sodium gallate [Pnma]
functional: r²SCAN
electronic part of the relative permittivity at the r²SCAN level: 3.37

In₂Mg₂N₃Na₂Zr₆ [P3̄m1]
functional: r²SCAN
atomic volume: 19.9 Å^3/atom